First-principles data

## AgRbCsSbI6 (P4mm, No. 99)
rev-vdW-DF2 results
remark: doubtful: it includes the strain energy of another functional's geometry
energy of mixing from Cs2AgSbI6 and Rb2AgSbI6 in the P4/mmm structure: -0.354 meV/atom